compound; space group; functional; remark; energy of mixing from Mg2CdSe3 and Mg2HgSe3 in the Cc structure [meV/atom]
CdHgMg4Se6; P1, No. 1; HSE12; doubtful: it includes the strain energy of another functional's geometry; 0.048